## PbSnTe2 (Pmm2)
r²SCAN results
ΔE_f: -0.38 eV atom⁻¹

## HfMo4O16Zr (C2)
SCAN results
median optical excitation energy: 6.927 eV